Simulation summary

According to r²SCAN+rVV10 shifted to the HSE06 gap, C34H35N3O2 (P1) has a refractive index in the long-wavelength limit of 1.78, an ε_∞ of 3.18, a refractive index at a wavelength of 589 nm of 1.84, a birefringence in the long-wavelength limit of 0.327, a birefringence (λ = 589 nm) of 0.390 and an Abbe no. of 18.